First-principles data

Within r2SCAN, Y4Sb2Te3 (P-43m) (at 4 GPa) (remark: doubtful) is found to have a shortest distance from Sb to its first shell of neighbours of 2.972 Å.